Calculated properties

Calculations on VMo2NbSe8 (space group P-6m2) with DFT (r2SCAN) (remark: doubtful: the run may have ended in a false, metastable or unconverged electronic or spin state) yield a near-Fermi-level density of states (DOS, window half-width ≈ 0.4 eV) of 0.285 states/eV per atom and a spin polarization ratio near the Fermi energy of 0.03 %.